Ru at the Σ5 (310)[001] symmetric tilt grain boundary in fcc Ir (substitutional at Ir site, 1.07 solute atoms/nm²) was studied in r²SCAN, where its shortest Ru-Ir distance equals 2.63 Å, its Bader charge of the Ru solute equals 0.42 e and its expansion normal to the boundary, relative to the clean one equals -0.01 Å.